Simulation summary

MN12-L run on Mg3Cu2Hg2P4 [P-3m1] finished: density of states within about 0.4 eV of the Fermi level = 0.171 states/eV per atom
DFT-PBEsol run on Ca3YPt4 [I4/mmm], +1.5% uniaxial strain along [001], other dimensions held finished: density of states within about 0.2 eV of the Fermi level = 0.313 states/eV per atom, energy relative to the unstrained cell = 1.892 meV/atom, uniaxial stress, positive in tension = 1.943 GPa